{"compound": "hydroxylated α-Al₂O₃(0001) surface with 15.3 bridging OH groups per nm²", "system": "C atom (in C6H15O3Si; bonded to 2 H, O and C; one of 3 alike) of the adsorbed product of the step O-H* + Si(OEt)4 → O-Si(OEt)3* + EtOH, adsorbate coverage of 0.73 per nm²", "method": "r2SCAN on r2SCAN+rVV10 geometries", "remark": "the product may have lower forms", "Bader charge of C (ground state) [e]": 0.51, "Bader charge of C (with the core hole, counting its charge) [e]": -0.57, "adsorbate's gain of Bader electrons with the core hole (which overstates the charge transfer)": 0.10, "range of the initial-state C 1s shifts over the like atoms (highest less lowest) [eV]": 0.20}
{"compound": "α-cristobalite SiO₂ (101) with a trimethylsiloxy grafting density of 2.4 nm⁻² and a surface OH density of 2.4 nm⁻²", "system": "O atom (in C5H10O2; bonded to H and C; accepting an H bond from O) of reacted tBuCOOH (turned into C6H13O2 (with CH3 from the slab, on Si)), adsorbate coverage of 0.61 per nm²", "method": "HSE06 ΔSCF on r2SCAN+rVV10 geometries", "remark": "not checked against measurements; one of several forms of this termination; other products may be lower", "core-level O 1s binding-energy shift (relative to O bonded to H and C in gaseous tBuCOOH) [eV]": -1.90}
{"compound": "pair of neutral F and Mg atoms in vacuum", "system": "lowest state found, positive when the dipole vector (− to +) points toward Mg", "method": "scalar-relativistic r2SCAN", "dipole moment (0.9 Å apart) [D]": -1.62, "dipole moment (1 Å apart) [D]": 0.48, "dipole moment (1.1 Å apart) [D]": 0.91, "dipole moment (1.2 Å apart) [D]": 1.15, "dipole moment (1.3 Å apart) [D]": 1.43, "dipole moment (1.4 Å apart) [D]": 1.74}
{"compound": "amorphous InGaZnO4 of low density (5.24 g/cm³)", "system": "O atom (bonded to 3 In and 1 Ga at 1.84 to 2.34 Å), defect-free, quenched sample 8", "method": "LAK on r2SCAN geometries", "remark": "such values missed their lab check; a learned potential made the glass", "quadrupole coupling C_Q of ¹⁷O [MHz]": -2.03}